HISS gives O-site N near the a-SiO₂/a-InGaZnO₄ interface (1.3 Å from interface 1 on the amorphous InGaZnO₄ side) (remark: one site in one model; the glass itself may hold the carrier; includes a wider rearrangement of the stack; an unsure charge correction; its depth differs with its charge; the same calculation in HSE06 missed its lab check) a +3/0 CTL referenced to the VBM of amorphous InGaZnO₄ of 2.56 eV and a +2/0 CTL referenced to the VBM of amorphous InGaZnO₄ of 2.64 eV.